transition-state theory with Eckart tunneling on PW6B95-D3(BJ)//ωB97X-D3(BJ) run on gas-phase abstraction pathway from WCl₅ + CH₃ to WCl₄ + CH₃Cl (remark: not checked against measurements; strong spin-orbit coupling is left out) finished: base-10 logarithm of the limiting high-pressure rate constant k∞ in cm³ molecule⁻¹ s⁻¹ at 100 °C = -12.0, base-10 logarithm of the limiting high-pressure rate constant k∞ in cm³ molecule⁻¹ s⁻¹ at 200 °C = -12.0, base-10 logarithm of the limiting high-pressure rate constant k∞ in cm³ molecule⁻¹ s⁻¹ at 300 °C = -12.0, base-10 logarithm of the limiting high-pressure rate constant k∞ in cm³ molecule⁻¹ s⁻¹ at 400 °C = -11.9